Computed values

Task: estimate the r2SCAN result for tetragonal Pd$_{6}$PH$_{2}$ in No. 123.
Answer: density 10.13 g cm⁻³, energy relative to competing phases 16 meV per atom, crystal binding energy relative to isolated atoms 3.90 eV/atom and total density of states (TDOS) at E$_{F}$ 0.35 per eV per atom

Task: estimate the r2SCAN result for LiZn2Ge in F-43m.
Answer: density 5.77 g cm⁻³, crystal binding energy relative to isolated atoms 2.13 eV/atom and total density of states (TDOS) at E$_{F}$ 0.279 per eV per atom